Simulation summary

Formula, Functional, "Al–C distance in the transition state, breaking bond [angstrom]", Magnitude of the imaginary frequency at the transition state in the rigid-slab approximation [cm⁻¹], Total net Bader charge of the adsorbed species in the TS geometry [e], ΔE_ZPE‡ for the forward reaction [eV]
"step Al(CH3CH(CH2)CH3)* → Al* + CH3CH(CH2)CH3* on the (110) face of RuAl, Al/Ru-terminated", rev-vdW-DF2, 2.51, 167, 0.74, -0.07